First-principles data

formula	case	theory	remark	ΔBE(In 3d) relative to the In mean in the defect-free film [eV]
a-InGaZnO4	In atom (neighbours O at 2.12, 2.17, 2.19, 2.31 and 2.63 Å; H at 1.78 Å; nearest metal Zn at 3.08 Å; 1.78 Å from the defect) at an O vacancy holding one H (charge +1; as H on metal; the missing O was bonded to 1 In, 1 Ga and 1 Zn; nearest metals In at 1.9 Å, Ga at 2.3 Å, Zn at 2.4 Å, In at 2.8 Å and In at 3.4 Å)	HSE06 ΔSCF on r2SCAN geometries	not checked against measurements; a learned potential made the glass; without the cell's charged background, about 0.2 eV higher per unit of positive charge	-0.08